Simulation summary

According to r²SCAN+rVV10, (001)-oriented polar orthorhombic Hf0.5Zr0.5O2 (space group Pca2_1) between short-circuited oxygen-terminated IrO2(100) electrodes (8 cation planes thick, ordered alloy, rutile IrO2 strained to fit the film, abrupt single-domain model, polarization counted from cubic fluorite, with 1/2 O added for each outermost cation at its top interface, polarized toward the top interface, reached by spontaneous reversal from the opposite polarity, planes counted from the interface that the polarization points away from) (remark: not checked against measurements) has a plane-resolved DOS at E = EF in cation plane no. 1 of 0.051 per eV per cation, a plane-resolved DOS at E = EF in cation plane no. 2 of 0.0036 per eV per cation, a plane-resolved DOS at E = EF in cation plane no. 3 of 0.00041 per eV per cation, a plane-resolved DOS at E = EF in cation plane no. 4 of 3.4e-05 per eV per cation, a plane-resolved DOS at E = EF in cation plane no. 5 of 2e-05 per eV per cation and a plane-resolved DOS at E = EF in cation plane no. 6 of 0.00021 per eV per cation.
At the r²SCAN+rVV10 level, a wurtzite Al0.67Sc0.33N(0001) film sandwiched between two Pt(111) electrodes under short-circuit boundary conditions (8 cation planes thick, ordered alloy with zigzag chains of the rarer cation, fcc Pt strained to fit the film, abrupt single-domain model, with Mo in place of the metal of the electrode's first plane at its top interface, polarized away from the top interface, planes counted from the interface that the polarization points away from) (remark: not checked against measurements; an electrode reconstructed) shows a plane-resolved DOS at E = EF in cation plane no. 1 of 0.035 per eV per cation, a plane-resolved DOS at E = EF in cation plane no. 2 of 0.0035 per eV per cation, a plane-resolved DOS at E = EF in cation plane no. 3 of 0.00047 per eV per cation, a plane-resolved DOS at E = EF in cation plane no. 4 of 5.9e-05 per eV per cation, a plane-resolved DOS at E = EF in cation plane no. 5 of 0.00025 per eV per cation and a plane-resolved DOS at E = EF in cation plane no. 6 of 0.00057 per eV per cation.